Computed values

formula; symmetry; system; theory; remark; result
ScRuCuSn; F-43m; on the lattice of ScCoCuSn; hybrid DFT (HSE06); -; calculated bandgap energy 0.0 eV
trigonal Cu5In3Ni4; P3m1; -; MACE-MPA-0 (machine-learned potential); without LO-TO splitting; maximum zone-center phonon frequency (no LO-TO splitting) 205 cm⁻¹